Computed values

Within PET-OMAD-S (machine-learned potential), cubic NbP (Fm-3m) is found to have an energy relative to the I41md structure of 422.3 meV/atom.